Calculated properties

We ran DFT-r2SCAN on LaNi2N2 (#119) and found that its crystallographic density Dx is 6.52 g/cm3, its energy relative to the most stable decomposition products is 183 meV/atom, its crystal binding energy relative to isolated atoms is 5.00 eV/atom and its total DOS at the Fermi energy is 0.59 per eV per atom.